Calculated properties

We ran ωB97M-V//ωB97X-D3(BJ) on the gas-phase dissociation Sb(NMe2)3 → Sb(NMe2)2 + NMe2 (remark: not checked against measurements) and found that its bond dissociation energy at 0 K is 2.33 eV.

We ran ωB97M-V//ωB97X-D3(BJ) on the gas-phase dissociation MoCp(NO) → MoCp + NO (remark: not checked against measurements; a ground state's spin is unsure; spin-contaminated) and found that its bond dissociation energy at 0 K is 3.12 eV.

When the gas-phase dissociation Hf(NH2)3 → Hf(NH2)2 + NH2 is calculated with CCSD(T)//ωB97X-D3(BJ) (remark: not checked against measurements; the spin-orbit correction may lower a closed shell slightly too much), the bond dissociation energy at 0 K is 4.18 eV.

When vapor-phase TiCl3(OCH2CF3) splitting into neutral TiCl3 and OCH2CF3 fragments is calculated with ωB97M-V//ωB97X-D3(BJ) (remark: not checked against measurements), the bond dissociation energy at 0 K is 3.78 eV.

When the gas-phase dissociation Si(iBu)Cl3 → SiCl3 + iBu is calculated with B2GP-PLYP-D3(BJ)//ωB97X-D3(BJ) (remark: not checked against measurements), the bond dissociation energy at 0 K is 3.84 eV.

We ran r2SCAN-D4//ωB97X-D3(BJ) on vapor-phase AlCl2(PH3) splitting into neutral AlCl2 and PH3 fragments (remark: not checked against measurements) and found that its bond dissociation energy at 0 K is 0.59 eV.

When gas-phase SF4Cl fragmenting into SF3Cl and atomic fluorine is calculated with r2SCAN-D4//ωB97X-D3(BJ) (remark: not checked against measurements), the bond dissociation energy at 0 K is 2.18 eV.

We ran PBE0-D3(BJ)//ωB97X-D3(BJ) on gas-phase SbI3 fragmenting into SbI2 and atomic iodine (remark: not checked against measurements) and found that its bond dissociation energy at 0 K is 2.10 eV.

We ran CCSD(T)//ωB97X-D3(BJ) on the gas-phase dissociation BMe3(NH3) → BMe3 + NH3 (remark: not checked against measurements) and found that its bond dissociation energy at 0 K is 0.57 eV.

When gas-phase TeOF2 fragmenting into TeF2 and atomic oxygen is calculated with r2SCAN-D4//ωB97X-D3(BJ) (remark: not checked against measurements), the bond dissociation energy at 0 K is 4.59 eV.

We ran ωB97M-V//ωB97X-D3(BJ) on the gas-phase dissociation InFBr2 → InFBr + Br (remark: not checked against measurements) and found that its bond dissociation energy at 0 K is 3.08 eV.

When the gas-phase dissociation Rh(Me-amd)(C2H4) → Rh(C2H4) + Me-amd (Me-amd: N,N'-dimethylacetamidinato) is calculated with B2GP-PLYP-D3(BJ)//ωB97X-D3(BJ) (remark: not checked against measurements), the bond dissociation energy at 0 K is 3.36 eV.

We ran CCSD(T)//ωB97X-D3(BJ) on vapor-phase Al(OH)2 splitting into neutral Al(OH) and OH fragments (remark: not checked against measurements) and found that its bond dissociation energy at 0 K is 3.36 eV.

We ran CCSD(T)//ωB97X-D3(BJ) on the gas-phase dissociation AsEt3 → AsEt2 + C2H5 (remark: not checked against measurements) and found that its bond dissociation energy at 0 K is 2.66 eV.

When the gas-phase dissociation Ir(allyl)(CO)2 → Ir(allyl)(CO) + CO is calculated with B2GP-PLYP-D3(BJ)//ωB97X-D3(BJ) (remark: not checked against measurements), the bond dissociation energy at 0 K is 2.62 eV.

We ran PBE0-D3(BJ)//ωB97X-D3(BJ) on the gas-phase dissociation CF3CN → CF3 + CN (parent molecule: trifluoroacetonitrile) (remark: not checked against measurements) and found that its bond dissociation energy at 0 K is 4.86 eV.

We ran PBE0-D3(BJ)//ωB97X-D3(BJ) on the gas-phase dissociation BiMe3 → BiMe2 + CH3 (remark: not checked against measurements) and found that its bond dissociation energy at 0 K is 2.14 eV.

We ran PBE0-D3(BJ)//ωB97X-D3(BJ) on gas-phase IrClBr2 fragmenting into IrClBr and atomic bromine (remark: not checked against measurements) and found that its bond dissociation energy at 0 K is 2.15 eV.

We ran PBE0-D3(BJ)//ωB97X-D3(BJ) on gas-phase AlFCl2 fragmenting into AlFCl and atomic chlorine (remark: not checked against measurements) and found that its bond dissociation energy at 0 K is 4.83 eV.

We ran PBE0-D3(BJ)//ωB97X-D3(BJ) on the gas-phase dissociation HfEtCl → HfEt + Cl (remark: not checked against measurements; the spin-orbit correction may lower a closed shell slightly too much) and found that its bond dissociation energy at 0 K is 5.20 eV.

When gas-phase AgCl(PH3) fragmenting into Ag(PH3) and atomic chlorine is calculated with ωB97M-V//ωB97X-D3(BJ) (remark: not checked against measurements), the bond dissociation energy at 0 K is 4.39 eV.

When the gas-phase dissociation B(allyl)Me2 → B(allyl)Me + CH3 is calculated with r2SCAN-D4//ωB97X-D3(BJ) (remark: not checked against measurements), the bond dissociation energy at 0 K is 3.24 eV.

We ran ωB97M-V//ωB97X-D3(BJ) on vapor-phase CF3CH2CH3 splitting into neutral CF3CH2 and CH3 fragments (parent molecule: 1,1,1-trifluoropropane) (remark: not checked against measurements) and found that its bond dissociation energy at 0 K is 4.00 eV.

We ran PBE0-D3(BJ)//ωB97X-D3(BJ) on the gas-phase dissociation Zr(NMe2)4 → Zr(NMe2)3 + NMe2 (remark: not checked against measurements) and found that its bond dissociation energy at 0 K is 3.64 eV.